Computed values

HfZrSe2Te2, two-dimensional crystal | WC (remark: doubtful) | work function Φ: 4.94 eV
Nb2CS2, sheet, +3% uniaxial strain along a shortest lattice vector | r2SCAN meta-GGA | work function Φ: 5.75 eV
NiSnO2Cl2, sheet, +1.5% uniaxial strain along a shortest lattice vector | DFT (PBE) (remark: doubtful) | work function Φ: 4.85 eV
WS2, sheet | DFT (PBEsol) | work function Φ: 5.61 eV
ReMoS4, sheet | r2SCAN meta-GGA | work function Φ: 4.59 eV
SbVTe4, two-dimensional crystal, uniaxially strained in-plane by +3%, normal to a shortest lattice vector | DFT (PBEsol) | work function Φ: 5.03 eV
SnMoS4, sheet, -1% biaxial strain in its plane | RPBE | work function Φ: 5.83 eV
MoTe2 (molybdenum(IV) telluride), two-dimensional crystal, +1.5% in-plane biaxial strain | revPBE | work function Φ: 4.48 eV